According to r²SCAN+rVV10, an isolated W adatom at a close-packed step edge of Nb(110) (remark: this method missed its lab check on barriers; the adatom is metastable, as it's lower once it enters or rearranges the surface; the slab's magnetism may be an artefact) has a step-edge diffusion barrier (hopping along the step's foot) of 0.487 eV. At the r²SCAN+rVV10 level, a single gold adatom at the B-type step edge, with its triangular microfacet, on ruthenium (0001) (remark: this method missed its lab check on barriers; the slab's magnetism may be an artefact) shows a step-edge diffusion barrier (hopping along the step's foot) of 0.489 eV. At the RPBE level, a single tin adatom at the B-type step edge, with its triangular microfacet, on platinum (111) (remark: the same calculation in r2SCAN+rVV10 missed its lab check on barriers; the program warned about an electronic state) shows a step-edge diffusion barrier (hopping along the step's foot) of 0.303 eV, a step-descent barrier by hopping, from the upper step edge of 0.398 eV, an excess energy of the hop-down transition state over the terrace-hop transition state of 0.311 eV, an activation energy for step descent via the exchange mechanism, starting at the upper edge of 0.706 eV and a Schwoebel barrier for exchange at the step edge (descent saddle less terrace saddle) of 0.619 eV. At the r²SCAN+rVV10 level, a single Al adatom at an Mn-substituted B-type step of Al(111), with every second edge atom replaced by Mn (remark: this method missed its lab check on barriers; the added element's arrangement is assumed) shows a step-edge diffusion barrier (hopping along the step's foot) of 0.501 eV, a step-descent barrier by hopping, from the upper step edge of 0.307 eV and an activation energy for step descent via the exchange mechanism, starting at the upper edge of 0.092 eV.